Computed values

crystal & symmetry & case & theory & remark & result \\
\hline
WMoGe4 & Cmmm & neutral W vacancy, 36-atom cell & r2SCAN meta-GGA & - & density of states within about 0.4 eV of the Fermi level 0.187 states/eV per atom \\
Ga2Pt9Ta & P4/mmm, No. 123 & Pb atom occupying a Ga lattice site, 1/8 substitution & SG4 & - & density of states within about 0.4 eV of the Fermi level 0.399 states/eV per atom \\
Al2O9Sr3Ti & P-3m1, No. 164 & Zn atom occupying an Al lattice site, 1/6 substitution & SG4 & - & density of states within about 0.4 eV of the Fermi level 0.612 states/eV per atom \\
Ti2MnFeRh2Al2 & P-4m2 & neutral Mn-on-Ti antisite, 32-atom cell & r2SCAN meta-GGA & doubtful & density of states within about 0.4 eV of the Fermi level 0.400 states/eV per atom; spin polarisation near the Fermi level -3.84 %; net spin moment of the cell 8.714 μB; largest spin moment on one atom 3.581 μB \\
Mg4Pd3 & R-3, No. 148 & neutral Mg vacancy defect (next to 7 Mg and 7 Pd), 28 atoms per supercell & DFT-LDA & doubtful: a label or description may not fit the structure that was computed & density of states within about 0.4 eV of the Fermi level 0.397 states/eV per atom \\
Se4SiY5 & I4/m, No. 87 & neutral Se vacancy defect, 30 atoms per supercell & DFT (PBEsol) & - & density of states within about 0.4 eV of the Fermi level 0.413 states/eV per atom \\
WC-type molybdenum monocarbide & - & In atom occupying a Mo lattice site, 1/18 substitution & r²SCAN+SOC & - & density of states within about 0.4 eV of the Fermi level 0.275 states/eV per atom \\
MgMnP & P4/nmm, No. 129 & Ag atom occupying a Mg lattice site, 1/8 substitution & DFT (PBEsol) & - & density of states within about 0.4 eV of the Fermi level 0.544 states/eV per atom; spin polarisation near the Fermi level -17.36 %; net spin moment of the cell 12.54 μB; largest spin moment on one atom 1.587 μB \\